DFT results

tetragonal Cu2InAlS4 in I-42m, No. 121, -4.5% strain applied along the [001] axis by HISS (remark: without LO-TO splitting) -> ω_max(Γ) 461 cm^-1
monoclinic Mg2Hg4Se5S in Cm, No. 8 by DFT-PBEsol (remark: without LO-TO splitting) -> ω_max(Γ) 336 cm^-1
trigonal YCuSe2 in P3m1, No. 156 by DFT-PBEsol (remark: without LO-TO splitting) -> ω_max(Γ) 223 cm^-1
hexagonal Al3AsSb2 in P63mc, No. 186 by PET-OMat-S (machine-learned potential) (remark: without LO-TO splitting) -> ω_max(Γ) 353 cm^-1